TiCrNb2N4 [P3m1], at 2.5 GPa; WC; density of states within about 0.2 eV of the Fermi level 0.437 states/eV per atom; spin polarisation near the Fermi level -2.52 %; largest spin moment on one atom 1.528 μB
Fe2Co4InPb [R-3m, no. 166]; r²SCAN (remark: doubtful); density of states within about 0.2 eV of the Fermi level 0.368 states/eV per atom; spin polarisation near the Fermi level -9.98 %
NiCu3 [Cmmm, no. 65], under 4.5 GPa pressure; WC; density of states within about 0.2 eV of the Fermi level 0.500 states/eV per atom; mean Fermi velocity 5.544 10⁵ m/s
gallium-II [I-43d, no. 220], (111) biaxial strain, ε_∥ = +1%, ε_⊥ = 0; LAK; density of states within about 0.2 eV of the Fermi level 0.363 states/eV per atom
OsCo [Pm-3m, no. 221], constrained to the FeCo lattice; PW91; density of states within about 0.2 eV of the Fermi level 1.517 states/eV per atom; mean Fermi velocity 3.291 10⁵ m/s; spin polarisation near the Fermi level -57.50 %; largest spin moment on one atom 0.998 μB
RuMoN2 [R-3m, no. 166]; rev-vdW-DF2; density of states within about 0.2 eV of the Fermi level 0.733 states/eV per atom; mean Fermi velocity 4.479 10⁵ m/s
Sc2GaP3 [P-6m2, no. 187]; optB88-vdW; density of states within about 0.2 eV of the Fermi level 0.244 states/eV per atom
Nb5CN4 [P-6m2, no. 187], under 6 GPa pressure; PBE; density of states within about 0.2 eV of the Fermi level 0.284 states/eV per atom
tantalum monocarbide (TaC) [R3m, no. 160]; r²SCAN; density of states within about 0.2 eV of the Fermi level 0.394 states/eV per atom
Cu6GaBi [P-6m2], +1% biaxial strain in the (0001) plane, other dimensions held; RPBE; density of states within about 0.2 eV of the Fermi level 0.311 states/eV per atom
MnNi2Cu [Cmmm, no. 65]; PBEsol (remark: not the ground state); density of states within about 0.2 eV of the Fermi level 1.017 states/eV per atom; mean Fermi velocity 2.751 10⁵ m/s; largest spin moment on one atom 2.374 μB
SnSi2CGe2 [I-4m2, no. 119], biaxially strained by +1.6% in the (001) plane; rev-vdW-DF2 (remark: doubtful); density of states within about 0.2 eV of the Fermi level 0.284 states/eV per atom
CdHg5Sb4 [P-42m, no. 111]; PBEsol (remark: doubtful); density of states within about 0.2 eV of the Fermi level 0.410 states/eV per atom
rhombohedral Bi [R-3m]; PBEsol; density of states within about 0.2 eV of the Fermi level 0.096 states/eV per atom
niobium mononitride (NbN) [P6_3mc, no. 186]; LDA (VWN); density of states within about 0.2 eV of the Fermi level 0.301 states/eV per atom; mean Fermi velocity 3.190 10⁵ m/s
TiZrSi4 [Amm2, no. 38]; r²SCAN; density of states within about 0.2 eV of the Fermi level 0.204 states/eV per atom
Au2AgIn2 [P3m1, no. 156], under 6 GPa pressure; r²SCAN+rVV10; density of states within about 0.2 eV of the Fermi level 0.335 states/eV per atom
fluorite-type nickel disilicide; optB86b-vdW; density of states within about 0.2 eV of the Fermi level 0.300 states/eV per atom; mean Fermi velocity 6.872 10⁵ m/s; shear modulus (Hill average) 46.95 GPa; Young's modulus (Hill average) 127.2 GPa; elastic constant C11 182.0 GPa; elastic constant C12 127.8 GPa
Nb5C2N3 [R-3m, no. 166]; PBEsol (remark: doubtful); density of states within about 0.2 eV of the Fermi level 0.404 states/eV per atom
chromium monophosphide (CrP) [P6_3/mmc, no. 194], constrained to the CrAs lattice; r²SCAN; density of states within about 0.2 eV of the Fermi level 0.512 states/eV per atom; spin polarisation near the Fermi level 47.56 %; largest spin moment on one atom 3.001 μB
1T-TiSe2 [P-3m1], -3.6% biaxial strain in the (0001) plane; PBE+D3(BJ); density of states within about 0.2 eV of the Fermi level 0.344 states/eV per atom; mean Fermi velocity 4.892 10⁵ m/s; energy relative to the unstrained cell 23.85 meV/atom; mean in-plane stress, positive in tension -5.249 GPa
Li3TlTe3 [Pm-3m], +1% biaxial strain in the (111) plane; PBE; density of states within about 0.2 eV of the Fermi level 0.440 states/eV per atom; energy relative to the unstrained cell 0.527 meV/atom; mean in-plane stress, positive in tension 0.249 GPa
LiLaVAs2 [Pmmm, no. 47], biaxially strained by +1.2% in the (100) plane; PBEsol; density of states within about 0.2 eV of the Fermi level 0.641 states/eV per atom; spin polarisation near the Fermi level 24.46 %; largest spin moment on one atom 1.785 μB; mean in-plane stress, positive in tension 1.355 GPa
CoPtSi4 [P4/mmm]; PBEsol; density of states within about 0.2 eV of the Fermi level 0.216 states/eV per atom